Calculated properties

orthorhombic AgCa₂Sr(010) surface in Cmcm by DFT-r2SCAN (remark: on (010), next to Ca) => NH₃ dissociated-state energy with the fragments next to each other (r2SCAN meta-GGA) -1.87 eV
L12 InLa₃ in Pm-3m by DFT-r2SCAN => modulus of elasticity in shear 22 GPa, Young's modulus of elasticity 56 GPa
rhombohedral LiSbF₆ (lithium hexafluoroantimonate) in R-3, (01-12)-oriented surface by r2SCAN+rVV10 => electron affinity at the semilocal level 4.98 eV, ionization potential (semilocal DFT) 11.19 eV
tetragonal V₂TiN in P4/nmm by DFT-r2SCAN => net spin moment 0.00 μB/atom
cubic ordered CaTe₀.₂₅S₀.₇₅ in Pm-3m by DFT-r2SCAN => theoretical density 3.11 g/cm³, decomposition energy ΔEd (compound minus competing phases) 100 meV/atom, cohesive energy 4.66 eV per atom
rhombohedral GaCd₃SbTe₃(13-41) surface in R3m by r2SCAN+rVV10 => surface energy σ 0.53 J/m²
tetragonal Pd₂DySi₂ in I4/mmm by DFT-r2SCAN => elongation of the equilibrium crystal shape 1, Wulff shape flatness 1.161, proportion of the equilibrium particle surface occupied by the dominant facet type 45 %, weighted surface energy of the Wulff shape 1.46 J/m², energy of formation of a 5 nm nanocrystal -0.785 eV per atom, Wulff shape sphericity Ψ 0.94
calcium metaborate-I by DFT-r2SCAN => elongation of the equilibrium crystal shape 1.128, Wulff shape flatness 1.73, proportion of the equilibrium particle surface occupied by the dominant facet type 38 %, weighted surface energy of the Wulff shape 0.65 J/m², energy of formation of a 5 nm nanocrystal -2.848 eV per atom, Wulff shape sphericity Ψ 0.83
orthorhombic Al₄Au₃Ho₂Si₂ in Cmmm by DFT-r2SCAN => formation energy per atom -0.72 eV per atom
rhombohedral ScLa₃O₆ in R-3, Mgᵢ by the study of a defect (r2SCAN, against HSE06's band edges) => formation energy of the defect with the Fermi level at mid-gap, under growth conditions that favour it -0.99 eV, formation energy of the interstitial with the Fermi level at midgap, referenced to the pure element -1.06 eV
tetragonal InZnCu₁₄(001) surface in P4/mmm by DFT-r2SCAN (remark: on the Cu side of (001), next to Cu) => r2SCAN NH₃* dissociation barrier 1.29 eV, DFT-r2SCAN reaction barrier for NH₃ dissociation starting from the free molecule and clean surface 0.77 eV, NH₃ dissociated-state energy with the fragments next to each other (r2SCAN meta-GGA) -0.33 eV, NH₃ dissociation TS energy (r2SCAN) 0.766 eV
tetragonal BeAg₂SiO₄ in I-4 by DFT-HSE06 => computed Eg 2.65 eV
tetragonal SnIn₂PdBa(001) surface in I4mm by DFT-r2SCAN (remark: on the Ba side of (001), O next to Ba, H to Ba and Sn) => r2SCAN H₂O* dissociation barrier 0.55 eV, H₂O dissociation TS energy (r2SCAN) -0.022 eV
monoclinic Zr₈C₃N₂ in C2/m, Bᵢ by DFT-r2SCAN => B binding energy (one added atom) 1.19 eV, volume change on inserting one B atom 4.5 Å^3, total magnetic moment of the cell with one extra B atom relative to the pristine cell 0.00 Bohr magnetons
spinel cadmium gallate in Fd-3m by r2SCAN+rVV10 => volume per atom 11.3 Å³ per atom
rhombohedral In₂C₃N₆ in R-3c by DFT-HSE06 => computed Eg 3.39 eV
orthorhombic Al₂SrSiO₃N₂ in P2₁2₁2₁ by DFT-r2SCAN => volume per atom 12.7 Å³ per atom
ZnInAsTe in Pmn21, elements: metals by r2SCAN+rVV10 => formation energy E_f of the most favorable swap defect between two different elements 0.34 eV
tetragonal CuMg₃Sc₄(001) surface in P4/mmm by DFT-PBEsol => surface energy σ 1.03 J/m²
rhombohedral Co₈MnHf₃ in R3m, double counting: fixed, kelvin: 600 by r2SCAN+DMFT at 600 K with a fixed double counting => smaller of the magnetic-ion shares of the valence and conduction band edge states in DMFT, taken as 0 when no gap exists or a wide band sets it 0.00 %
monoclinic Ni₃Fe₂(20-1) surface in C2/m by DFT-r2SCAN => surface energy σ 2.49 J/m²
tetragonal Sn₃Ca₅O(112) surface in I4/mcm by DFT-r2SCAN => electron work function 2.85 eV
Zr2Rh3Pd3 in Pmmm by DFT-r2SCAN (remark: the magnetic order is undecided) => net spin moment 0.13 μB/atom
B19 WIr in Pmma by DFT-r2SCAN => modulus of elasticity in shear 195 GPa, Young's modulus of elasticity 496 GPa
orthorhombic Y₅Sb₄Se in Immm by DFT-r2SCAN => modulus of elasticity in shear 43 GPa, Young's modulus of elasticity 105 GPa
BaZn2O3 in Cmc21 by r2SCAN+rVV10 => formation energy per atom -2.09 eV per atom
tetragonal Ag₃Sc₅ in P4/mmm by DFT-r2SCAN => theoretical density 5.37 g/cm³, decomposition energy ΔEd (compound minus competing phases) 25 meV/atom, cohesive energy 3.78 eV per atom, D(EF) 0.68 per eV per atom
cubic ordered Ta₀.₂₅Nb₀.₇₅ in Pm-3n by DFT-r2SCAN => formation energy per atom 0.06 eV per atom
trigonal In₂AuNi(02-21) surface in P-3m1, without spin polarization by DFT-r2SCAN => electron work function 4.22 eV
orthorhombic Pd₂LaGe in Pnma by DFT-r2SCAN => theoretical density 8.86 g/cm³, decomposition energy ΔEd (compound minus competing phases) 3 meV/atom, cohesive energy 4.92 eV per atom, D(EF) 0.40 per eV per atom
thiogallate-type cadmium aluminum selenide by DFT-r2SCAN => modulus of elasticity in shear 21 GPa, Young's modulus of elasticity 53 GPa
yavapaiite-type BaGeP₂O₈ by DD-r2SCANH with spin-orbit coupling => Eg^dir − Eg (DD-r2SCANH) 0.14 eV